DFT results

compound; space group; theory; atomic volume [Å3/atom]
LuRuZn4; F-43m; HSE; 15.3